Calculated properties

| formula | space group | case | theory | remark | result | expt. |
|---|---|---|---|---|---|---|
| K₂HfTaO₆ | Fm3̄m | Sr(K) center, 1 out of 8 | PBEsol | - | substitution energy -4.60 eV | - |
| Sc3Ga2N5 | - | (001) film, about 8 Å thick ({110} on the underlying cubic axes), with As for the outermost N | HISS+SOC | doubtful: this k-mesh is coarse for a metal | work function Φ 4.49 eV | - |
| Cs₁₀AgAuO₄Te₂ | I4/mmm | - | rMS-RPBEl | doubtful: it includes the strain energy of another functional's geometry | E_mix (ref. Cs₅AgO₂Te and Cs₅AuO₂Te, both P4/mmm) 0.156 meV atom⁻¹ | - |
| Bi₂In₂STe₅ | P2/m | - | r²SCAN+D3(BJ) | - | crystallographic density Dx 6.918 g/cm³; avg. NN distance rNN 2.953 Å; unit cell dimension a 7.325 Å; b lattice parameter 4.265 Å; length of lattice vector c 10.43 Å; lattice parameter β (conventional cell) 103.9 ° | - |
| ZrTi₂Ir₂RhIn₃ | Amm2 | - | PBEsol | doubtful: the average over energy may be far from the value at the Fermi level itself, and can even change the other way | N(E) within ~0.4 eV of EF 0.583 states/eV per atom | - |
| BaYZn₂Ge₂ | - | (112̄0) surface slab, about 8 Å thick, orientation given in the ordered crystal's axes, with cadmium in place of the outermost zinc | PBEsol | - | calculated VBM–CBM gap 0.00 eV | - |
| Co | Fm-3m | (111) surface, 14.0 Å film | LDA | - | calculated VBM–CBM gap 0.00 eV | bulk Co (A1, Fm-3m): band gap 0 eV (metallic, no gap) |
| La₅RuSn₂ | - | (010) surface slab, about 12 Å thick, orientation given in the ordered crystal's axes, with lutetium in place of the outermost lanthanum | SG4 | - | work function Φ 3.25 eV | - |